First-principles data

The (010) surface of IrIn2BiO8 (Cmmm) (6.9 Å film) was studied in PBEsol (remark: not the ground state), where its average DOS within approximately ±0.2 eV of the Fermi level equals 0.166 states/eV per atom, its degree of spin polarisation around EF equals 33.93 % and its maximum local spin moment equals 0.792 μB.

AuAg2In (P-3m1) was studied in HSEsol, where its average DOS within approximately ±0.2 eV of the Fermi level equals 0.242 states/eV per atom and its mean magnitude of the group velocity on the Fermi surface equals 12.40 10⁵ m/s.

Within PBEsol, a (100)-oriented surface of CoNi2Au3Sn6 (C2/m) (6.3 Å film) (remark: doubtful) is found to have an average DOS within approximately ±0.2 eV of the Fermi level of 0.796 states/eV per atom.

Within r²SCAN, a (100)-oriented surface of In4SnTe5 (I4/mmm) (8.8 Å film) is found to have an average DOS within approximately ±0.2 eV of the Fermi level of 0.402 states/eV per atom.

Within r²SCAN, a (010)-oriented surface of TiSiGe (Fdd2) (10.8 Å film) is found to have an average DOS within approximately ±0.2 eV of the Fermi level of 0.632 states/eV per atom.

Within PBEsol, a (11-20)-oriented surface of Nb3WC4 (R-3m) (6.3 Å film) (remark: doubtful) is found to have an average DOS within approximately ±0.2 eV of the Fermi level of 0.548 states/eV per atom.

The (010) surface of PdAu4Al (Amm2) (8.0 Å film) was studied in LDA, where its average DOS within approximately ±0.2 eV of the Fermi level equals 0.421 states/eV per atom.

Within r2SCAN+SOC, a (101)-oriented surface of CaLa2Pt2 (P4/mbm) (14.4 Å film) is found to have an average DOS within approximately ±0.2 eV of the Fermi level of 0.829 states/eV per atom.

A (10-10) film of Fe3Sn (about 9 Å thick) was studied in HSE03, where its average DOS within approximately ±0.2 eV of the Fermi level equals 0.322 states/eV per atom, its degree of spin polarisation around EF equals -34.52 % and its maximum local spin moment equals 3.039 μB.

Within HSE06, a (110) film of Ti3TaNb (about 10 Å thick (on the ordered crystal's own axes)) is found to have an average DOS within approximately ±0.2 eV of the Fermi level of 1.052 states/eV per atom.

Within PBEsol, Mg2Rh2Al (P4/mbm) is found to have an average DOS within approximately ±0.2 eV of the Fermi level of 0.268 states/eV per atom, an arithmetic mean of the Voigt and Reuss shear moduli of 52.40 GPa, a Young's modulus E in the Hill approximation of 136.4 GPa, a C11 of 197.7 GPa, a C12 of 130.2 GPa and a C13 of 64.11 GPa.

The (110) surface of V2WFe (Fm-3m) (4.2 Å film) was studied in LDA, where its average DOS within approximately ±0.2 eV of the Fermi level equals 1.302 states/eV per atom.

A (101)-oriented surface of La2Pd2Sn (P4/mbm) (12.2 Å film) was studied in PBEsol, where its average DOS within approximately ±0.2 eV of the Fermi level equals 0.652 states/eV per atom.

Within r²SCAN, TiAl5 (Cmmm) is found to have an average DOS within approximately ±0.2 eV of the Fermi level of 0.632 states/eV per atom.

A (110)-oriented surface of Ti3MoCu2 (P4/mmm) (8.9 Å film) was studied in PBEsol, where its average DOS within approximately ±0.2 eV of the Fermi level equals 1.174 states/eV per atom.

Within HSE06, ordered Ta0.5Nb0.5Mo (Cmm2) is found to have an average DOS within approximately ±0.2 eV of the Fermi level of 0.590 states/eV per atom and a mean magnitude of the group velocity on the Fermi surface of 6.633 10⁵ m/s.